Computed values

[r²SCAN] monoclinic SiPN3 (space group Cc), 600 K: frequency at 50% cumulative lattice thermal conductivity = 118 cm-1, frequency at 90% cumulative lattice thermal conductivity = 270 cm-1
[r²SCAN] monoclinic TaLaN3 (space group Cm), 600 K: frequency at 50% cumulative lattice thermal conductivity = 61 cm-1, frequency at 90% cumulative lattice thermal conductivity = 305 cm-1
[r²SCAN] HfTi2Pt4Sb4 (space group I-42m), at 600 K: frequency at 50% cumulative lattice thermal conductivity = 41 cm-1, frequency at 90% cumulative lattice thermal conductivity = 82 cm-1
[r²SCAN] trigonal PtCaGeO6 (space group P-31c), 600 K: frequency at 50% cumulative lattice thermal conductivity = 81 cm-1, frequency at 90% cumulative lattice thermal conductivity = 147 cm-1
[r²SCAN] Ba2ScSbO6 (space group Fm-3m), at 600 K: frequency at 50% cumulative lattice thermal conductivity = 70 cm-1, frequency at 90% cumulative lattice thermal conductivity = 268 cm-1
[r²SCAN] orthorhombic CrInMnS4 (space group Imma), 600 K: frequency at 50% cumulative lattice thermal conductivity = 42 cm-1, frequency at 90% cumulative lattice thermal conductivity = 139 cm-1
[r2SCAN+rVV10] tetragonal AlMnAg2Se4 (space group I-4), 300 K: frequency at 50% cumulative lattice thermal conductivity = 21 cm-1, frequency at 90% cumulative lattice thermal conductivity = 84 cm-1
[r²SCAN] rock-salt HfN (space group Fm-3m), at 600 K: frequency at 50% cumulative lattice thermal conductivity = 93 cm-1, frequency at 90% cumulative lattice thermal conductivity = 139 cm-1
[r²SCAN] monoclinic RuInCa2O6 (space group P21/c), 600 K: frequency at 50% cumulative lattice thermal conductivity = 67 cm-1, frequency at 90% cumulative lattice thermal conductivity = 212 cm-1
[r²SCAN] trigonal palladium metaarsenate (space group P-31m), 300 K: frequency at 50% cumulative lattice thermal conductivity = 88 cm-1, frequency at 90% cumulative lattice thermal conductivity = 242 cm-1
[r2SCAN+rVV10] trigonal ordered HfSe0.5S1.5 (space group P-3m1), 600 K: frequency at 50% cumulative lattice thermal conductivity = 33 cm-1, frequency at 90% cumulative lattice thermal conductivity = 102 cm-1
[r2SCAN+rVV10] trigonal Mo3WTe2Se2S4 (space group P3m1), 600 K: frequency at 50% cumulative lattice thermal conductivity = 88 cm-1, frequency at 90% cumulative lattice thermal conductivity = 141 cm-1
[r²SCAN] alpha-quartz-type GaAsO4 (space group P3121), at 300 K: frequency at 50% cumulative lattice thermal conductivity = 46 cm-1, frequency at 90% cumulative lattice thermal conductivity = 120 cm-1
[r2SCAN+U] monoclinic FeNiLaCaO6 (space group Pc), 300 K: frequency at 50% cumulative lattice thermal conductivity = 57 cm-1, frequency at 90% cumulative lattice thermal conductivity = 283 cm-1
[r2SCAN+U] orthorhombic NiNd2BaO5 (space group Immm), 300 K: frequency at 50% cumulative lattice thermal conductivity = 71 cm-1, frequency at 90% cumulative lattice thermal conductivity = 293 cm-1
[r2SCAN+U] monoclinic NiSeO3·2H2O (space group P21/c), 300 K: frequency at 50% cumulative lattice thermal conductivity = 56 cm-1, frequency at 90% cumulative lattice thermal conductivity = 119 cm-1
[r2SCAN+rVV10] monoclinic ordered SnSe0.5S1.5 (space group Cm), 600 K: frequency at 50% cumulative lattice thermal conductivity = 48 cm-1, frequency at 90% cumulative lattice thermal conductivity = 113 cm-1
[r²SCAN] rhombohedral CaGeB2O6 (space group R-3), 300 K: frequency at 50% cumulative lattice thermal conductivity = 97 cm-1, frequency at 90% cumulative lattice thermal conductivity = 217 cm-1
[r²SCAN] triclinic TiZrCa2Si2O10 (space group P-1), 600 K: frequency at 50% cumulative lattice thermal conductivity = 117 cm-1, frequency at 90% cumulative lattice thermal conductivity = 650 cm-1
[r²SCAN] tetragonal molybdenum monoboride, 300 K: frequency at 50% cumulative lattice thermal conductivity = 138 cm-1, frequency at 90% cumulative lattice thermal conductivity = 197 cm-1
[r²SCAN] monoclinic zinc metagermanate (space group C2/c), 300 K: frequency at 50% cumulative lattice thermal conductivity = 60 cm-1, frequency at 90% cumulative lattice thermal conductivity = 204 cm-1
[r2SCAN+rVV10] trigonal nickel gallium sulfide (space group P-3m1), 600 K: frequency at 50% cumulative lattice thermal conductivity = 64 cm-1, frequency at 90% cumulative lattice thermal conductivity = 124 cm-1
[r²SCAN] triclinic neodymium orthoborate, 600 K: frequency at 50% cumulative lattice thermal conductivity = 61 cm-1, frequency at 90% cumulative lattice thermal conductivity = 232 cm-1
[r2SCAN+U] CaMnRuO6 (space group P312), at 300 K: frequency at 50% cumulative lattice thermal conductivity = 74 cm-1, frequency at 90% cumulative lattice thermal conductivity = 178 cm-1
[r²SCAN] trigonal SrAs2O6 (space group P-31m), 300 K: frequency at 50% cumulative lattice thermal conductivity = 94 cm-1, frequency at 90% cumulative lattice thermal conductivity = 344 cm-1
[r2SCAN+rVV10] orthorhombic MgCa2SbAs (space group Cmc21), 600 K: frequency at 50% cumulative lattice thermal conductivity = 46 cm-1, frequency at 90% cumulative lattice thermal conductivity = 114 cm-1
[r2SCAN+U] MgInCrO4 (space group P4122), at 300 K: frequency at 50% cumulative lattice thermal conductivity = 58 cm-1, frequency at 90% cumulative lattice thermal conductivity = 105 cm-1
[r²SCAN] stannite-type copper zinc silicon selenide, 600 K: frequency at 50% cumulative lattice thermal conductivity = 30 cm-1, frequency at 90% cumulative lattice thermal conductivity = 75 cm-1
[r²SCAN] rhombohedral Co7Mo6 (space group R-3m), 300 K: frequency at 50% cumulative lattice thermal conductivity = 87 cm-1, frequency at 90% cumulative lattice thermal conductivity = 203 cm-1
[r2SCAN+U] 2H-CuFeO2 (space group P63/mmc), at 300 K: frequency at 50% cumulative lattice thermal conductivity = 67 cm-1, frequency at 90% cumulative lattice thermal conductivity = 189 cm-1
[r²SCAN] Ca3Pd2 (space group R-3), at 300 K: frequency at 50% cumulative lattice thermal conductivity = 33 cm-1, frequency at 90% cumulative lattice thermal conductivity = 83 cm-1
[r²SCAN] Sr3Mg2Cu2P4 (space group P-3m1), at 600 K: frequency at 50% cumulative lattice thermal conductivity = 70 cm-1, frequency at 90% cumulative lattice thermal conductivity = 187 cm-1